Calculations on a Re dopant on a Mo site (ReMo) in MoWS4 (space group Amm2, orthorhombic) (at the chemical potential limit most favorable to the defect) with r²SCAN+rVV10 with HSE06 band edges yield a formation energy with the Fermi level at midgap of 0.71 eV.